Computed values

We ran r2SCAN on a (110)-oriented slab of Sr2Au2Bi (about 14 Å thick (on the ordered crystal's own axes), with Ca for the outermost Sr) (remark: doubtful) and found that its electron work function is 3.07 eV.

We ran GAM on the Ta6VFe(100) surface (I4/mmm, No. 139) (8.9 Å film) and found that its electron work function is 4.50 eV.